DFT results

| Formula | Case | Functional | Remark | IR intensity per cell with the field normal to the surface [km/mol] |
|---|---|---|---|---|
| hydroxylated α-cristobalite SiO$_2$(101) (single silanols, 4.9 OH/nm²) | band of the Hf-C stretch of CH bonded to two C and Hf (mixed with the skeletal bend at CH bonded to two C and Hf; 2 modes per cell) at the reacting site after the step O-H* + HfCp2Me2 → O-Hf(C5H5)2Me* + CH4, A$_{cell}$ = 1.6 nm² | DFT-PBEsol | not checked against measurements; the product may have lower forms; less sure, as it couples to atoms that were held | 2.5 |